Simulation summary

According to r2SCAN+rVV10, a surface O atom (bonded to Si, and to Al of the adsorbate; 0.4 Å below the adsorbate-free surface's top heavy atom) beside reacted AlMe3 (split into C2H6Al (on O) and CH3 (on Si)) on SiO$_{2}$ (amorphous, Si-CH$_{3}$ coverage 4.1 nm⁻²) (coverage 0.69 per nm²) (remark: one small patch, and a learned potential made the glass; other products may be lower) has an O–Si bond length of 1.61 Å and a d(O–Al_ads) of 1.71 Å.